First-principles data

Formula  Symmetry  System  Theory  Remark  Result
SrPdAuSn2(100) slab  No. 129  7.0 Å film  PET-MAD-S 1.6 (machine-learned potential)  -  surface energy γ 0.76 J/m²
Pd3Au13  No. 38  neutral palladium vacancy (next to 11 Au and 1 Pd), 32-atom cell, Pd-rich  r²SCAN  -  defect formation energy 0.94 eV
L12 TiPt3  -  iridium substitutional on titanium, 1 in 8  HSE06  -  substitutional energy 4.81 eV
ordered MgSe0.25Te0.75  No. 38  -  HSE06  -  calculated E_gap 2.75 eV
MgCo3Al2  P4/mmm  (110) surface, 4.0 Å film  LDA  -  E_vac − E_F 3.99 eV
Co5PdNi6(010) slab  No. 65  10.4 Å film  PBEsol+DMFT  -  largest paramagnetic-state d-shell local moment at long times 1.891 μ_B; maximum instantaneous local moment of a d shell 1.967 μ_B
Sc6RuP2  No. 157  zirconium substitutional on scandium (11-fold site), 1 in 18  HSE06  -  substitutional energy -0.42 eV
HfAgGe2  P4/nmm  -  r²SCAN+rVV10  -  electronic density of states near the Fermi level (within about 0.2 eV) 0.377 states/eV per atom
LaAgCuGe2  No. 119  -  SevenNet-0 (machine-learned potential)  -  polycrystalline shear modulus in the Voigt-Reuss-Hill approximation 25.16 GPa; VRH Young's modulus 68.60 GPa; elastic constant C11 112.9 GPa; elastic constant C12 60.63 GPa; elastic constant C13 71.60 GPa; elastic constant C33 122.1 GPa
AuSb2S2  No. 11  nanosheet, 1 layer  r²SCAN+SOC  doubtful: it includes the strain energy of another functional's geometry  ΔE_f -0.08 eV per atom
ZrTiFe2Ir2Al2  No. 115  neutral iridium vacancy, 32-atom cell  r²SCAN  -  mean outward relaxation of the nearest neighbours around the defect -0.031 Å; maximum host-atom displacement 0.209 Å
ScCoTiSi2  No. 12  neutral silicon vacancy (3-fold site), 30-atom cell  PBEsol+DMFT  -  largest paramagnetic-state d-shell local moment at long times 0.195 μ_B; maximum instantaneous local moment of a d shell 1.646 μ_B
RhNi2Al3  No. 123  silver substitutional on nickel, 1 in 8  SevenNet-0 (machine-learned potential)  -  substitutional energy 1.53 eV
HgZn4S2Te3  R3m  (11-20) surface, 8.3 Å film  r²SCAN  -  ⟨d_NN⟩ 2.439 Å; film thickness (nucleus to nucleus) 7.658 Å; shortest interatomic distance 2.265 Å
Pd3Se4  C2/m  -  r²SCAN  -  mean bond length at the Pd site for 7-fold coordination 2.644 Å
LaNb2Ni9  No. 12  -  GGA-PBEsol  -  electronic density of states near the Fermi level (within about 0.4 eV) 1.130 states/eV per atom